First-principles data

Calculations on a freestanding (100)-oriented film of θ-phase Al<sub>2</sub>O<sub>3</sub> (C2/m, 6 cation layers thick) (indexed on a 11.8 × 2.9 × 5.6 Å cell, 2×1 cell, with 1 × (O replaced by 2 F) on each face per 33 Å² cell) with r²SCAN+rVV10 (remark: not checked against measurements) yield a surface stress component parallel to the 5.81 Å lattice vector (positive = tensile) of -0.40 N/m, a surface stress component perpendicular to the 5.81 Å axis (positive in tension) of 0.45 N/m and a magnitude of the surface shear stress along the 5.81 Å cell edge of 0.00 N/m.